Computed values

Q: What does GGA-PBEsol give for Sc at the Σ5 (210)[001] symmetric tilt grain boundary in fcc Cu (one solute atom per 0.86 nm²) (remark: the same calculation in r2SCAN missed its lab check)?
A: The segregation energy from a substitutional site in bulk Cu (negative if bound) (most stable site) is -0.87 eV.